According to N12-SX, Hf₃SSe₃Te₂ (#156) has a density of states within about 0.2 eV of the Fermi level of 0.099 states/eV per atom.
At the HSE06 level, ErZrCo₂ (#225) (+3% (110) biaxial strain) shows a density of states within about 0.2 eV of the Fermi level of 0.478 states/eV per atom, a spin polarisation near the Fermi level of 21.16 %, a largest spin moment on one atom of 2.731 μB, an energy relative to the unstrained cell of 18.48 meV/atom and a mean in-plane stress, positive in tension of 5.063 GPa.
According to r2SCAN, NbNi₇ (#225) (at the lattice parameters of NbRh₇) has a density of states within about 0.2 eV of the Fermi level of 1.101 states/eV per atom, a spin polarisation near the Fermi level of -81.12 % and a largest spin moment on one atom of 1.028 μB.
At the MS-B86bl level, Pd₃Si₄ (#12) shows a density of states within about 0.2 eV of the Fermi level of 0.313 states/eV per atom.
At the HSE06 level, PtCu₅Ti₄ (#156) shows a density of states within about 0.2 eV of the Fermi level of 0.575 states/eV per atom.
According to r2SCAN+SOC, Rh₃ReAs₄ (#6) (-1% (001) biaxial strain) has a density of states within about 0.2 eV of the Fermi level of 0.461 states/eV per atom.
According to OFR2, SnGePb₆ (#25) has a density of states within about 0.2 eV of the Fermi level of 0.273 states/eV per atom.
According to PBEsol, WO₂ (#141) has a density of states within about 0.2 eV of the Fermi level of 0.282 states/eV per atom.